Formula  Symmetry  System  Functional  Remark  Specific surface energy [J m⁻²]
tetragonal barium silver antimonide (BaAg4Sb2)  P42/mnm, #136  (100)-oriented surface, 12.7 Å film  r2SCAN  -  0.54
tetragonal Sc-Ni-Zn compound Sc5Ni4Zn  P4/mmm, #123  (101)-oriented surface, 12.4 Å film  LDA  doubtful: it includes the strain energy of another functional's geometry  2.01
monoclinic francium vanadium telluride (FrVTe2)  C2/c, #15  (001)-oriented surface, 5.6 Å film  r²SCAN+D3(BJ)  doubtful: it includes the strain energy of another functional's geometry  0.43
monoclinic Pd-Zn-Al compound Pd2Zn3Al2  C2/m, #12  (001)-oriented surface, 12.6 Å film  LDA  doubtful: it includes the strain energy of another functional's geometry  1.81
Ba2SrSb2  P-3m1  (10-11) surface, 12.3 Å film  r²SCAN+rVV10  doubtful: it includes the strain energy of another functional's geometry  0.52
tetragonal ordered Hg0.5Zn0.5Se  I-42d, #122  (110)-oriented surface, 8.3 Å film  r2SCAN  -  0.29
rhombohedral Ti-Pt-Zn compound Ti2Pt3Zn2  R-3m, #166  (10-11)-oriented surface, 11.2 Å film  HSE06  doubtful: it includes the strain energy of another functional's geometry  1.93
tetragonal Mg-Au-Bi compound Mg2Au3Bi  P4/mmm, #123  (110)-oriented surface, 4.7 Å film  r2SCAN  -  0.66
orthorhombic indium aluminum oxide (InAlO3)  Pnma, #62  (100)-oriented surface, 5.2 Å film  r2SCAN  -  1.48
tetragonal Mg-Pt-Au compound Mg3PtAu2  P4/mmm, #123  (101)-oriented surface, 9.1 Å film  r²SCAN+SOC  doubtful: it includes the strain energy of another functional's geometry  1.29
tetragonal Cr-Co-Pt compound CrCoPt2  I4/mmm, #139  (100)-oriented surface, 5.6 Å film  r2SCAN  not the ground state  2.14
tetragonal hafnium germanate (HfGeO4)  P4/nbm, #125  (100)-oriented surface, 12.7 Å film  r²SCAN+D3(BJ)-ATM  -  1.29